* NiAs-type CoSb (P63/mmc), (11-20) surface, 5.7 Å film: HSE06 hybrid DFT (remark: doubtful: it includes the strain energy of another functional's geometry) surface energy 0.6 J/m2
* La5As4Sb (C2/m): DFT (PBEsol) density 6.287 g/cm³, mean distance to the nearest neighbour 3.052 Å, lattice constant a 14.49 Å, lattice constant b 4.362 Å, lattice constant c 10.72 Å, β of the conventional cell 119.6 °
* B4 Mn1 Nb1 Ta1(010) surface (Imm2), 4.8 Å film: PBEsol+DMFT largest lasting moment of a d shell in the paramagnet 2.681 μB, largest instantaneous moment of a d shell 3.104 μB
* Ga1 Sr3 Zn2 (P-3m1): MACE-MPA-0 (machine-learned potential) volume 30 Å³/atom
* Mg1 N1 Ni1 (P4₂/mmc), Sn_Mg, 1 in 8: PBEsol+DMFT largest lasting moment of a d shell in the paramagnet 0.207 μB, largest instantaneous moment of a d shell 1.023 μB
* Cd3 Se4 Sn1 (I-42m): DD-r²SCANH calculated widest gap near the Fermi level 1.846 eV, calculated gap between filled and empty levels 1.846 eV
* CsNa5Bi2 (P3m1), neutral Na-on-Bi antisite (11-fold site), 32-atom cell, from the pure elements: DFT (PBEsol) (remark: doubtful) defect formation energy 2.0 eV
* RhNiCu2 (I-4m2), (100) surface, 5.5 Å film: HSE06 hybrid DFT density of states within about 0.2 eV of the Fermi level 0.235 states/eV per atom, spin polarisation near the Fermi level 9.10 %, largest spin moment on one atom 1.174 μB
* Mn1 Te4 (P4/mcc): DFT (PBEsol) (remark: not the ground state) net moment 0.5 μB/atom
* Cu2 Ge1 Te4 Zn1 (I-42m), As_Cu, 1 in 8: HSE06 hybrid DFT (remark: doubtful) substitution energy 3.0 eV
* La2 Sn2 Sr1 (P4/mbm), Sb_Sn, 1 in 12: MACE-MPA-0 (machine-learned potential) substitution energy -0.7 eV
* Bi1 La1 Y1(100) surface (P4/nmm), 11.5 Å film: DFT-LDA work function 3.4 eV